Simulation summary

Y2RuIn3 (P6_3/mmc)
functional: DFT-r2SCAN
cell volume per atom: 22.5 Å³/atom

PdAu3Cu3Sn5 (Cm), neutral Cu monovacancy (next to 1 Au, 1 Cu, 1 Pd and 5 Sn), supercell of 36 atoms
functional: DFT-HSE06
mean density of states in a window of roughly ±0.4 eV centred on E_F: 0.328 states/eV per atom